DFT results

the gas-phase dissociation InCl2(NH2)⁻ → InCl(NH2) + Cl⁻ was studied in ωB97M-V//ωB97X-D3(BJ) (remark: not checked against measurements), where its energy of dissociation at 0 K equals 2.05 eV. Interstitial C in Ru [P63/mmc] (under 1 bar each of CH4 and H2, if no compound forms) was studied in r2SCAN+rVV10 on rescaled r2SCAN geometries (remark: the same calculation in r2SCAN missed its lab check on heats of solution), where its log10 of the carbon solubility (atoms per host atom) at 100 °C equals -28.7, its log10 of the carbon solubility (atoms per host atom) at 400 °C equals -13.6 and its log10 of the carbon solubility (atoms per host atom) at 800 °C equals -6.4.